Rb2SnI6 (Fm-3m), +2.4% biaxial strain in the (001) plane, other dimensions held
functional: GGA-PBE
remark: doubtful: the gap is so narrow that the bands may be inverted
hole effective mass (harmonic mean over directions): 1.030 m₀

W₂GaCuO₈ (P2)
functional: GGA-PBEsol
remark: doubtful
hole effective mass (harmonic mean over directions): 3.111 m₀

TaPb₂LaO₆ (C2/m)
functional: GGA-PBEsol
hole effective mass (harmonic mean over directions): 0.821 m₀

Ga₂AlScN₄ (Pm)
functional: GGA-PBE
remark: doubtful
hole effective mass (harmonic mean over directions): 0.601 m₀